{"compound": "YZrRh2", "space_group": "Fm-3m", "method": "r2SCAN", "compression modulus [GPa]": 142}
{"compound": "K₂OsO₄ (potassium osmate)", "space_group": "#139", "method": "r2SCAN", "compression modulus [GPa]": 88}
{"compound": "SrThSbS", "space_group": "P4/nmm", "method": "r2SCAN+rVV10", "compression modulus [GPa]": 70}
{"compound": "KTi₃Sn₂Sb₃", "space_group": "#191", "method": "r2SCAN+rVV10", "compression modulus [GPa]": 43}
{"compound": "Zr4TiC2N3", "space_group": "C2/m", "method": "r2SCAN", "compression modulus [GPa]": 251}
{"compound": "Cu2HgSnSe3S", "space_group": "Cm", "method": "r2SCAN+rVV10", "compression modulus [GPa]": 66}
{"compound": "Lu₄CoIr₃", "space_group": "#229", "method": "r2SCAN", "compression modulus [GPa]": 143}
{"compound": "Li₂TaGa", "space_group": "#216", "method": "r2SCAN", "compression modulus [GPa]": 79}